1. beta-diniobium nitride: optB88-vdW volume 13.8 Å3/atom
2. tetragonal MoMnFeAl (space group #99): MS2 computed band gap 0.00 eV
3. orthorhombic Ba2CuO3 (space group #71): PBEsol+DMFT maximum long-time d-shell magnetic moment in the paramagnetic phase 0.048 μB, maximum equal-time d-shell moment 0.689 μB, m*/m_band 1.200
4. Li4CdN2 (space group R-3m): HSE computed band gap 1.45 eV
5. cubic TiPdPtIn (space group #216): BEEF-vdW volume 17.1 Å3/atom
6. rhombohedral ordered Ga0.75Al0.25P0.25As0.75 (space group #160), at a pressure of 4 GPa: B3PW91 computed min. direct gap 2.486 eV
7. cubic MgIrCuAl (space group #216): MACE-MPA-0 (machine-learned potential) compression modulus 135 GPa
8. rhombohedral MgCd2InPd6Si2 (space group #160): PET-OMat-S (machine-learned potential) (remark: doubtful: the cell and its end members may not have kept one structure) ΔH_mix relative to MgCdPd3Si (R3m) and CdInPd3Si (R3m) -0.869 meV per atom